{"formula": "chlorinated (-111) facet of m-HfO2 carrying 9.2 Cl per square nanometre", "case": "reaction Hf* + 4 Cl* + 2 CH3COOH(g) → Hf vacancy + HfCl2(CH3COO)2(g) + 2 HCl(g) at a top Hf atom (originally bonded to 4 O and 3 Cl), periodic surface cell, 1.31 nm² in area", "xc": "rev-vdW-DF2//r2SCAN+rVV10", "remark": "r2SCAN+rVV10 missed its lab check on which materials etch; includes the strain of a crowded layer; may include a rearrangement of the surface", "overall reaction energy per atom removed [eV]": 0.65}
{"formula": "YF3(010)", "case": "reaction Y* + 3 F* + 3 H(Me2amd)(g) → Y vacancy + Y(Me2amd)3(g) + 3 HF(g) (Me2amd = N,N'-dimethylacetamidinate) at a top Y atom (originally bonded to 8 F), 1.66 nm² cell", "xc": "rev-vdW-DF2//r2SCAN+rVV10", "remark": "r2SCAN+rVV10 missed its lab check on which materials etch", "overall reaction energy per atom removed [eV]": 6.73}
{"formula": "bulk Cr2O3", "sg": "R-3c", "case": "etch reaction 1/2 Cr2O3(s) + 3 CH3COOH(g) → Cr(CH3COO)3(g) + 1.5 H2O(g)", "xc": "rev-vdW-DF2//r2SCAN+rVV10", "remark": "only r2SCAN+rVV10 has a lab check's verdict; the last uptake includes an O atom's return to its site", "overall reaction energy per atom removed [eV]": 0.51}
{"formula": "HfOF2 in amorphous form", "case": "reaction Hf* + 4 F* + 3 Sn(acac)2(g) → Hf vacancy + HfF(acac)3(g) + 3 SnF(acac)(g) at a top Hf atom (originally bonded to 6 F), periodic surface cell, 1.39 nm² in area", "xc": "rev-vdW-DF2//r2SCAN+rVV10", "remark": "r2SCAN+rVV10 missed its lab check on which materials etch; one site of one small amorphous model", "overall reaction energy per atom removed [eV]": 1.48}
{"formula": "β-PbF2(111)", "case": "reaction Pb* + 2 F* + 2 Hacac(g) → Pb vacancy + Pb(acac)2(g) + 2 HF(g) at a top Pb atom (originally bonded to 7 F), 1.35 nm² cell", "xc": "RPBE//r2SCAN+rVV10", "remark": "r2SCAN+rVV10 missed its lab check on which materials etch; may include a rearrangement of the surface; the vacancy's form may be peculiar to r2SCAN+rVV10", "overall reaction energy per atom removed [eV]": 3.23}
{"formula": "FeF3 (bulk)", "sg": "R-3c", "case": "etch reaction FeF3(s) + 3 Hacac(g) → Fe(acac)3(g) + 3 HF(g)", "xc": "HSE06-D3(BJ)//r2SCAN+rVV10", "remark": "only r2SCAN+rVV10 has a lab check's verdict; another spin state is close in energy", "overall reaction energy per atom removed [eV]": 1.45}
{"formula": "fluorinated rutile SnO2(110) surface with F coverage of 9.3 nm⁻²", "case": "reaction Sn* + 4 F* + 2 CO(g) → Sn vacancy + SnF4(CO)2(g) at a top Sn atom (originally bonded to 5 O and 1 F), periodic surface cell, 1.29 nm² in area", "xc": "rev-vdW-DF2//r2SCAN+rVV10", "remark": "not checked against measurements; sensitive to the slab's thickness", "overall reaction energy per atom removed [eV]": 4.25}
{"formula": "(01-12) surface of α-AlF3 at its hexacoordinate site", "case": "reaction Al* + 3 F* + NMe3(g) → Al vacancy + AlF3(NMe3)(g) at a top Al atom (originally bonded to 6 F), periodic surface cell, 1.92 nm² in area", "xc": "RPBE//r2SCAN+rVV10", "remark": "not checked against measurements", "overall reaction energy per atom removed [eV]": 1.82}
{"formula": "SnF4 (bulk)", "sg": "I4/mmm", "case": "etch reaction SnF4(s) + 3 Hacnac(g) → SnF(acnac)3(g) + 3 HF(g) (acnac = 4-iminopent-2-en-2-olate)", "xc": "HSE06-D3(BJ)//r2SCAN+rVV10", "remark": "only r2SCAN+rVV10 has a lab check's verdict", "overall reaction energy per atom removed [eV]": 1.53}
{"formula": "pristine bixbyite Y2O3(111) surface", "case": "reaction Y* + 3 HCl(g) + 2 NH3(g) → Y vacancy holding 3 H + YCl3(NH3)2(g) at a top Y atom (originally bonded to 5 O), periodic surface cell, 1.94 nm² in area", "xc": "HSE06-D3(BJ)//r2SCAN+rVV10", "remark": "not checked against measurements", "overall reaction energy per atom removed [eV]": -2.90}
{"formula": "fluorinated α-Al2O3(0001) with 10.2 F/nm²", "case": "reaction Al* + 3 F* + 2 CH3CN(g) → Al vacancy + AlF3(CH3CN)2(g) at a top Al atom (originally bonded to 3 F and 3 O), reconstructed surface, 1.37 nm² cell", "xc": "r2SCAN+rVV10", "remark": "not checked against measurements; the surface has many rebuilt forms, and lower ones may exist", "overall reaction energy per atom removed [eV]": 2.84}
{"formula": "GaF3 (bulk)", "sg": "R-3c", "case": "etch reaction GaF3(s) + CF3COOH(g) → GaF2(CF3COO)(g) + HF(g)", "xc": "rev-vdW-DF2//r2SCAN+rVV10", "remark": "only r2SCAN+rVV10 has a lab check's verdict", "overall reaction energy per atom removed [eV]": 1.95}